compound; system; method; remark; result
Si30C10O55H30 supercell representing OSG (SiCOH) with 1 terminal methyl per 3 Si; reaction Si-O + H2O → Si-OH + H-O of one molecule with one Si-O bond, product of attack on a representative 1.62 Å Si–O bond, attacked Si initially coordinated by 4 O, leaving O by 2 Si at 132° to that bond; r2SCAN+rVV10; the glass is a bond-switching model; "Bader charge of the attacked Si 3.26 e; Bader charge of the leaving O -1.50 e; Bader charge of the molecule's O -1.49 e; Bader charge of the transferred H 0.69 e"
a-SiCN:H (39 at.% H, Si36N22C28H54); reaction Si-CH3 + H2 → Si-H + CH4 of one molecule with one Si-CH3 bond, at one 1.88 Å bond picked as typical, with the attacked Si bonded to 4 C, and the leaving C to 3 H and 1 Si at angles of 107°, 113° and 115° to the bond, with the molecule beside it, before it reacts; r2SCAN+rVV10; the glass is a bond-switching model; "Bader charge of the attacked Si 2.78 e; Bader charge of the leaving C -0.76 e; Bader charge of the molecule's attacking H -0.01 e; Bader charge of the transferred H 0.01 e"
a-SiC:H with 42 at.% H (modeled as Si40C44H60); reaction Si-Si + HCl → Si-Cl + H-Si of one molecule with one Si-Si bond, at one 2.39 Å bond picked as typical, with the attacked Si bonded to 2 C and 2 Si, and the leaving Si to 1 H, 2 C and 1 Si at angles of 98°, 116° and 116° to the bond, in the product; r2SCAN+rVV10; the glass is a bond-switching model; "Bader charge of the attacked Si 2.09 e; Bader charge of the leaving Si 2.72 e; Bader charge of the molecule's Cl -0.77 e; Bader charge of the transferred H -0.68 e"
CaMgSi2O6 with an amorphous structure; reaction Si-O + H2O → Si-OH + H-O of one molecule with one Si-O bond, in the transition-state structure for one 1.7 Å bond of the attacked SiO5 unit, selected for a low-energy TS, the leaving O bridging 2 Si at an angle of 126°; r2SCAN+rVV10; "a learned potential made the glass; other bonds change too"; "Bader charge of the attacked Si 3.24 e; Bader charge of the leaving O -1.55 e; Bader charge of the molecule's O -1.38 e; Bader charge of the transferred H 0.64 e"
amorphous SiO2 with one OH group per six Si atoms (Si36O75H6 model); reaction Si-O + H2O → Si-OH + H-O of one molecule with one Si-O bond, in the transition-state structure for one 1.64 Å bond of the attacked SiO4 unit, selected for a low-energy TS, the leaving O bridging 2 Si at an angle of 120°; r2SCAN+rVV10; the glass is a bond-switching model; "Bader charge of the attacked Si 3.27 e; Bader charge of the leaving O -1.56 e; Bader charge of the molecule's O -1.44 e; Bader charge of the transferred H 0.68 e"
SiO2 with an amorphous structure; reaction Si-O + H2S → Si-SH + H-O of one molecule with one Si-O bond, in the transition-state structure for one 1.63 Å bond of the attacked SiO4 unit, selected for a low-energy TS, the leaving O bridging 2 Si at an angle of 117°; r2SCAN+rVV10; a learned potential made the glass; "Bader charge of the attacked Si 3.14 e; Bader charge of the leaving O -1.54 e; Bader charge of the molecule's S -0.45 e; Bader charge of the transferred H 0.48 e"
amorphous silicon oxycarbide with 9% C and no H (modelled as Si42C10O64); reaction Si-O + HCl → Si-Cl + H-O of one molecule with one Si-O bond, at one 1.63 Å bond picked as typical, with the attacked Si bonded to 4 O, and the leaving O to 2 Si at an angle of 134° to the bond, at the transition state; r2SCAN+rVV10; "the glass is a bond-switching model; the attacked bond doesn't fully break"; "Bader charge of the attacked Si 3.21 e; Bader charge of the leaving O -1.57 e; Bader charge of the molecule's Cl -0.74 e; Bader charge of the transferred H 0.70 e"
amorphous organosilicate dielectric (SiCOH) averaging 0.67 methyl groups per silicon atom (simulated as Si27C18O45H54); reaction Si-CH3 + HCl → Si-Cl + CH4 of one molecule with one Si-CH3 bond, unreacted molecule next to one representative bond, d(Si–C) = 1.84 Å, attacked Si bound to 3 O + 1 C, leaving C to 3 H + 1 Si, angles to the bond at C = 111°, 111°, 111°; r2SCAN+rVV10; the glass is a bond-switching model; "Bader charge of the attacked Si 3.16 e; Bader charge of the leaving C -0.74 e; Bader charge of the molecule's Cl -0.39 e; Bader charge of the transferred H 0.36 e"
Si4O5N2 with an amorphous structure; reaction Si-N + H2O → Si-OH + H-N of one molecule with one Si-N bond, at one 1.73 Å bond picked as typical, with the attacked Si bonded to 2 O and 2 N, and the leaving N to 3 Si at angles of 107° and 129° to the bond, at the transition state; r2SCAN+rVV10; "a learned potential made the glass; the attacked bond doesn't fully break"; "Bader charge of the attacked Si 3.19 e; Bader charge of the leaving N -2.17 e; Bader charge of the molecule's O -1.38 e; Bader charge of the transferred H 0.55 e"
Si2N2O with an amorphous structure; reaction Si-O + HF → Si-F + H-O of one molecule with one Si-O bond, at the TS for a typical Si–O bond with length 1.64 Å and Si–O–Si angle 114°, attacked Si having 1 O and 3 N neighbors, leaving O having 2 Si; r2SCAN+rVV10; "a learned potential made the glass; the attacked bond doesn't fully break"; "Bader charge of the attacked Si 3.14 e; Bader charge of the leaving O -1.56 e; Bader charge of the molecule's F -0.82 e; Bader charge of the transferred H 0.69 e"
Al2SiO5 with an amorphous structure; reaction Si-O + NH3 → Si-NH2 + H-O of one molecule with one Si-O bond, at one 1.6 Å bond picked for a low product, with the attacked Si bonded to 4 O, and the leaving O to 1 Si and 1 Al at an angle of 156° to the bond, before the molecule comes; r2SCAN+rVV10; a learned potential made the glass; "Bader charge of the attacked Si 3.24 e; Bader charge of the leaving O -1.63 e"
amorphous organosilica (SiCOH) with a quarter of its siloxane linkages replaced by Si-CH2-Si (represented by Si32C16O48H32); reaction Si-C + NH3 → Si-NH2 + H-C of one molecule with one Si-C bond, cleavage product of one typical scissile bond (1.87 Å), from attack at Si bearing 2 O and 2 C, leaving-group C attached to 2 H and 2 Si at 109°, 110° and 111° to the original bond; r2SCAN+rVV10; the glass is a bond-switching model; "Bader charge of the attacked Si 3.11 e; Bader charge of the leaving C -0.72 e; Bader charge of the molecule's N -1.67 e; Bader charge of the transferred H 0.04 e"
organosilicate glass (SiCOH) with one methyl group to each Si (modelled as Si22C22O33H66); reaction Si-O + NH3 → Si-NH2 + H-O of one molecule with one Si-O bond, at one 1.62 Å bond picked as typical, with the attacked Si bonded to 3 O and 1 C, and the leaving O to 2 Si at an angle of 150° to the bond, before the molecule comes; r2SCAN+rVV10; the glass is a bond-switching model; "Bader charge of the attacked Si 3.16 e; Bader charge of the leaving O -1.65 e"
Si-rich hydrogenated amorphous silicon nitride (a-SiN:H, 13 at.% H, Si52N56H16 supercell); reaction Si-H + HF → Si-F + H2 of one molecule with one Si-H bond, at one 1.47 Å bond picked for a low transition state, with the attacked Si bonded to 1 H and 3 N, and the leaving H to 1 Si, at the transition state; r2SCAN+rVV10; "the glass is a bond-switching model; the highest of 2 saddles; the H passes by way of another atom"; "Bader charge of the attacked Si 2.99 e; Bader charge of the leaving H -0.64 e; Bader charge of the molecule's F -0.80 e; Bader charge of the transferred H 0.66 e"
fluorine-doped silicate glass (SiOF) with 7 at% F (Si36F8O68 supercell); reaction Si-O + H2 → Si-H + H-O of one molecule with one Si-O bond, at one 1.63 Å bond picked for a low product, with the attacked Si bonded to 4 O, and the leaving O to 2 Si at an angle of 123° to the bond, with the molecule beside it, before it reacts; r2SCAN+rVV10; the glass is a bond-switching model; "Bader charge of the attacked Si 3.26 e; Bader charge of the leaving O -1.63 e; Bader charge of the molecule's attacking H 0.00 e; Bader charge of the transferred H 0.01 e"
hydrogenated silicon nitride glass (SiN:H, H atomic fraction 20%) represented by Si44N62H26; reaction Si-H + HF → Si-F + H2 of one molecule with one Si-H bond, at one 1.47 Å bond picked as typical, with the attacked Si bonded to H at 1.47, N at 1.72, N at 1.75 and N at 1.85 Å, and the leaving H to 1 Si, at the transition state; r2SCAN+rVV10; the glass is a bond-switching model; "Bader charge of the attacked Si 3.01 e; Bader charge of the leaving H -0.54 e; Bader charge of the molecule's F -0.77 e; Bader charge of the transferred H 0.51 e"
hydrogenated amorphous silicon carbonitride (SiCN:H) with 21% H (modelled as Si46N32C26H28); reaction Si-C + NH3 → Si-NH2 + H-C of one molecule with one Si-C bond, at one 1.92 Å bond picked for a low transition state, with the attacked Si bonded to 1 H, 1 N and 2 C, and the leaving C to 1 H and 3 Si at angles of 97°, 112° and 133° to the bond, at the transition state; r2SCAN+rVV10; the glass is a bond-switching model; "Bader charge of the attacked Si 2.90 e; Bader charge of the leaving C -1.97 e; Bader charge of the molecule's N -1.49 e; Bader charge of the transferred H 0.49 e"
Si40O40N18C10H14 model of amorphous SiOCN with 11 at.% hydrogen; reaction Si-N + H2 → Si-H + H-N of one molecule with one Si-N bond, at one 1.77 Å bond picked as typical, with the attacked Si bonded to 1 O, 2 N and 1 C, and the leaving N to 3 Si at angles of 107° and 122° to the bond, in the product; r2SCAN+rVV10; "the glass is a bond-switching model; the attacked bond doesn't fully break"; "Bader charge of the attacked Si 2.99 e; Bader charge of the leaving N -1.99 e; Bader charge of the molecule's attacking H -0.70 e; Bader charge of the transferred H 0.45 e"
B- and P-doped silica glass with B:P:Si = 3:2:14 (simulated as Si28B6P4O75); reaction Si-O + H2O → Si-OH + H-O of one molecule with one Si-O bond, at the saddle point for breaking a typical 1.61 Å bond between the Si under attack (4 O neighbors) and the leaving O (2 Si neighbors, bond angle 144°); r2SCAN+rVV10; the glass is a bond-switching model; "Bader charge of the attacked Si 3.26 e; Bader charge of the leaving O -1.53 e; Bader charge of the molecule's O -1.39 e; Bader charge of the transferred H 0.64 e"
borosilicate glass with four B to 15 Si (modelled as Si30B8O72); reaction Si-O + H2O → Si-OH + H-O of one molecule with one Si-O bond, at one 1.63 Å bond picked as typical, with the attacked Si bonded to 4 O, and the leaving O to 2 Si at an angle of 124° to the bond, before the molecule comes; r2SCAN+rVV10; the glass is a bond-switching model; "Bader charge of the attacked Si 3.25 e; Bader charge of the leaving O -1.63 e"
amorphous SiOₓ with x = 1.75 (modelled as Si40O70); reaction Si-O + HF → Si-F + H-O of one molecule with one Si-O bond, at one 1.62 Å bond picked as typical, with the attacked Si bonded to 4 O, and the leaving O to 2 Si at an angle of 135° to the bond, in the product; r2SCAN+rVV10; "the glass is a bond-switching model; the attacked bond doesn't fully break"; "Bader charge of the attacked Si 3.28 e; Bader charge of the leaving O -1.50 e; Bader charge of the molecule's F -0.86 e; Bader charge of the transferred H 0.67 e"
a-Si:H (10% H, H12Si108 cell); reaction Si-Si + NH3 → Si-NH2 + H-Si of one molecule with one Si-Si bond, at one 2.48 Å bond picked for a low transition state, with the attacked Si bonded to 1 H and 3 Si, and the leaving Si to 4 Si at angles of 101°, 118° and 126° to the bond, before the molecule comes; r2SCAN+rVV10; a learned potential made the glass; "Bader charge of the attacked Si 0.75 e; Bader charge of the leaving Si 0.00 e"
a-SiO_x with x = 1.5 (simulation cell: Si44O66); reaction Si-O + HF → Si-F + H-O of one molecule with one Si-O bond, at one 1.63 Å bond picked as typical, with the attacked Si bonded to 3 O and 1 Si, and the leaving O to 2 Si at an angle of 137° to the bond, with the molecule beside it, before it reacts; r2SCAN+rVV10; the glass is a bond-switching model; "Bader charge of the attacked Si 2.34 e; Bader charge of the leaving O -1.63 e; Bader charge of the molecule's F -0.79 e; Bader charge of the transferred H 0.75 e"
Si28B24N54C8H10 model of amorphous SiBCN with 8 at.% hydrogen; reaction Si-C + H2O → Si-OH + H-C of one molecule with one Si-C bond, at one 2.01 Å bond picked as typical, with the attacked Si bonded to 2 N and 2 C, and the leaving C to 4 Si at angles of 91°, 115° and 117° to the bond, in the product; r2SCAN+rVV10; "the glass is a bond-switching model; other bonds change too"; "Bader charge of the attacked Si 3.01 e; Bader charge of the leaving C -1.96 e; Bader charge of the molecule's O -1.59 e; Bader charge of the transferred H 0.03 e"